Computed values

r²SCAN on HSE06 geometries gives a Pb atom occupying a Ga lattice site in GaN (charge 0, spin 1/2, about C3v symmetry, nucleus: N with 3 Ga at 1.92 to 1.93 Å and 1 Pb at 2.23 Å, 3.66 Å from the atom with the most spin, mean of 3 alike) a C_Q(¹⁴N) of 0.07 MHz and a Voronoi spin population of the atom of 0.166 electrons.
hybrid DFT (HSE06) predicts that a P atom occupying a S lattice site in stibnite Sb2S3 (Pnma, orthorhombic) (on the 4c site with 3 Sb neighbours at a mean 2.72 Å) (remark: a further charge may be stable; not checked against measurements) has a most positive thermodynamically stable charge state of 5 e and a lowest stable net charge of -1 e.
r²SCAN+rVV10 predicts that the band of the symmetric C-H stretch of CH3 bonded to Si (3 modes per cell) at the reacting site after the step SiMe3(NMe2) → SiMe3* + NMe2* on adsorbate-free InAs(110) (1.6 nm² cell) (remark: the product may have lower forms) has a minimum harmonic wavenumber among the band's modes of 2981 cm-1 and a harmonic wave number of the uppermost mode in the band of 3006 cm-1.
binary-encounter-Bethe (BEB) theory on Hartree-Fock orbitals with an ωB97M-V threshold predicts that gaseous InH2(OH) (name: dihydrido(hydroxo)indium) (remark: this method missed its lab check) has a σ_max (total electron-impact ionization) of 6.53 Å².
LAK on r²SCAN geometries predicts that a Ga atom (bonded to 4 O; to 5 O without the defect; 2.16 Å from the defect) at an O vacancy (charge 0; the missing O was bonded to 1 Ga and 3 Zn; nearest metals Zn at 1.6 Å, Zn at 1.6 Å, Zn at 1.9 Å, Ga at 2.2 Å and Ga at 3.2 Å) in Ga-Zn-O in the amorphous phase (Ga:Zn at. ratio 1:1) (remark: such values missed their lab check; a learned potential made the glass) has a nuclear quadrupole coupling constant C_Q of ⁷¹Ga of 23.6 MHz.
PBE0-D3(BJ)/SMD//B3LYP-D4 predicts that the aqueous cleavage of the Si-Sb bond of SiF3-SbH2 (a cluster model of antimony-doped silicon) by HF (3 further explicit waters, etchant at 1 mol/L, associative path) (remark: this method missed its lab check) has an activation free energy at 25 °C (largest rise from the reactants or any earlier minimum) of 66.6 kJ/mol and a log10 k (Eyring, per bond, k in s⁻¹, 25 °C, 1 M etchant) of 1.1.
harmonic transition-state theory on optB88-vdW//rev-vdW-DF2 predicts that dissociation of adsorbed RuCl4 into RuCl3* and Cl* on the Ru/Si-terminated (110) surface of CsCl-type RuSi at a Cl precoverage of 6.2 nm⁻² (0.97 nm² cell) (remark: the same calculation in rev-vdW-DF2 missed its lab check on clean surfaces' barriers; the saddle has no imaginary mode on a rigid slab; the surface itself rearranges; the layer rearranges into a higher form than its reference, and a lower one may exist; the search may have missed a lower arrangement of the layer; any barrier to entering the layer is left out; may be too fast, as any rise to the separated fragments isn't counted) has a log10 of the reactive sticking probability at 300 °C, assuming no blocking by the layer of 0.0.
HSE06 on r²SCAN geometries predicts that an O atom (bonded to 2 Ga and 1 Zn at 1.86 to 1.93 Å) in Ga-Zn-O in the amorphous phase (Ga:Zn at. ratio 5:1) (defect-free, quenched sample 7) (remark: such values missed their lab check; a learned potential made the glass) has a ¹⁷O QCC (C_Q) of 5.69 MHz.